DFT results

Calculations on single Al atom on suspended single-layer 1H-WSe₂ with one V_Se in the top face (at the first-order saddle point of the penetration path) with r2SCAN+rVV10 yield a distortion energy of the sheet of 5.34 eV.
Calculations on one Co atom on a perfect, vacancy-free 1H-TaS₂ ML sheet (freestanding) (at the first-order saddle point of the penetration path) with rev-vdW-DF2 yield a distortion energy of the sheet of 3.01 eV.
Calculations on single Ti atom on free-standing monolayer 1H-MoSe₂ with a V_MoSe3 vacancy complex (one Mo and three neighbouring Se, cut from the upper face) (at the first-order saddle point of the penetration path) with r2SCAN+rVV10 yield a distortion energy of the sheet of 1.51 eV.
With rev-vdW-DF2, we obtain for one Sc atom on free-standing pristine monolayer 1H-NbS2 (at the transition state for passing through) a distortion energy of the sheet of 5.57 eV.
Calculations on single Ni atom on free-standing monolayer 1H-WS₂ with a single W vacancy (at the first-order saddle point of the penetration path) with r2SCAN+rVV10 yield a distortion energy of the sheet of 0.43 eV.
Calculations on one Ir atom on free-standing monolayer 1H-MoS2 with one S vacancy in the upper face, at 4% biaxial tension (at the transition state for passing through) with r2SCAN+rVV10 yield a distortion energy of the sheet of 3.22 eV.
With r2SCAN+rVV10, we obtain for one Se atom on free-standing monolayer h-BN with a divacancy (at the transition state for passing through) (remark: bonds of the sheet break open) a strain energy of the sheet of 1.59 eV and a total m_spin of 0.00 μ_B.
Calculations on isolated Li atom on substrate-free single-layer h-BN with a 21.8° misorientation tilt boundary of pentagons and heptagons having homonuclear N-N bonds (at the first-order saddle point of the penetration path) with r2SCAN+rVV10 yield a distortion energy of the sheet of 4.00 eV.
With r2SCAN+rVV10, we obtain for single chromium adatom on a suspended hexagonal SiO₂ bilayer without defects (at the first-order saddle point of the penetration path) a distortion energy of the sheet of 0.11 eV.
With rev-vdW-DF2, we obtain for one Na atom on free-standing pristine monolayer 1H-TaS2 (at the transition state for passing through) a distortion energy of the sheet of 5.80 eV.
With r2SCAN+rVV10, we obtain for one Zn atom on a perfect, vacancy-free 1H-MoS₂ ML sheet (freestanding) (at the first-order saddle point of the penetration path) a distortion energy of the sheet of 6.96 eV.
Calculations on one Na atom on free-standing monolayer 1H-MoS2 with one S vacancy in the upper face (at the transition state for passing through) with r2SCAN+rVV10 yield a distortion energy of the sheet of 6.13 eV.